First-principles data

r²SCAN predicts that a (10-10) slab of AlFe<sub>2</sub> (P-3m1) (terminated by half a layer of Al, with Fe beneath) has an outward relaxation of surface Al atoms relative to the slab center of -0.08 Å.

r²SCAN predicts that a (110) slab of Al<sub>4</sub>Co<sub>5</sub>Si (P4/mmm) (Al4Co5Si-terminated, with Al4Co5Si beneath) has an outward relaxation of surface Al atoms relative to the slab center of 0.08 Å and an outward relaxation of surface Si atoms relative to the slab center of 0.09 Å.

r²SCAN gives a (110) slab of Cr<sub>4</sub>HfTa (F-43m) (terminated by half a layer of Cr, with HfTaCr<sub>2</sub> beneath) an outward relaxation of surface Cr atoms relative to the slab center of -0.28 Å.

r²SCAN gives a (110) slab of B2 InY (Pm-3m) (InY-terminated, with InY beneath) an outward relaxation of surface Y atoms relative to the slab center of 0.08 Å and an outward relaxation of surface In atoms relative to the slab center of 0.08 Å.

r²SCAN+rVV10 predicts that a (11-20) slab of CdIn<sub>4</sub>Sb<sub>4</sub>Se (R3m) (CdIn<sub>4</sub>Sb<sub>4</sub>Se-terminated, with CdIn<sub>4</sub>Sb<sub>4</sub>Se beneath) has an outward relaxation of surface Cd atoms relative to the slab center of -0.74 Å, an outward relaxation of surface In atoms relative to the slab center of -0.50 Å, an outward relaxation of surface Sb atoms relative to the slab center of 0.35 Å and an outward relaxation of surface Se atoms relative to the slab center of -0.19 Å.

r²SCAN gives a (001) slab of beta-aluminium fluoride (terminated by half a layer of F, with F and Al beneath) an outward relaxation of surface F atoms relative to the slab center of 0.02 Å.

r²SCAN+rVV10 gives a (0001) slab of Ba<sub>2</sub>Ni<sub>2</sub>Rh (R-3m) (Ba-terminated, with Ni beneath) an outward relaxation of surface Ba atoms relative to the slab center of -0.03 Å.

r²SCAN+rVV10 predicts that a (100) slab of Bi<sub>2</sub>Pd<sub>2</sub>Sr (P4/nmm) (Bi2Pd2Sr-terminated, with Bi2Pd2Sr beneath) has an outward relaxation of surface Sr atoms relative to the slab center of -0.25 Å and an outward relaxation of surface Bi atoms relative to the slab center of 0.26 Å.

r²SCAN gives the (10-10) surface of ScCuSi (P-62m) (ending in Sc over Si) an outward relaxation of surface Sc atoms relative to the slab center of -0.10 Å.

r²SCAN gives the (100) surface of Ba2Nb2O7 (Cmc21) (ending in Ba2Nb2O7 over Ba2Nb2O7) an outward relaxation of surface Nb atoms relative to the slab center of -0.14 Å.

r²SCAN gives a (001) slab of CuGa<sub>3</sub>P<sub>2</sub>Se<sub>2</sub> (P-4m2) (terminated by half a layer of Cu, with Se beneath) an outward relaxation of surface Cu atoms relative to the slab center of -1.13 Å.

r²SCAN+U gives the (011) surface of LuV2O6 (P-1) (ending in O over O, O and V) an outward relaxation of surface O atoms relative to the slab center of 0.13 Å.